Computed values

Within HSE06 hybrid DFT, PbSn2S2Se (space group Cmc21) is found to have an a-axis length of 17.96 angstrom, a cell parameter along the b axis of 6.194 angstrom, a lattice parameter c of 6.089 angstrom, a ρ_calc of 5.763 g cm⁻³, a mean NN distance of 2.716 angstrom and a minimum nearest-neighbour distance of 2.589 angstrom.
The (110) surface of NdCrO4 (space group I41/amd) (5.1 Å film) was studied in PBEsol+SOC, where its surface energy γ equals 0.62 J m⁻².